1. Pb₅SrTe₆ (C2/m): SCAN+rVV10 (remark: doubtful: it includes the strain energy of another functional's geometry) enthalpy of formation -0.62 eV/atom
2. AuTi₃ (Cmcm): r2SCAN+SOC enthalpy of formation -0.32 eV/atom
3. ordered Zn₀.₂₅Cd₀.₇₅SbP (P1): SG4 enthalpy of formation 0.02 eV/atom
4. ordered Mg₀.₅Hg₀.₅S₀.₂₅Se₀.₇₅ (P3m1): DFT-PBEsol enthalpy of formation -0.71 eV/atom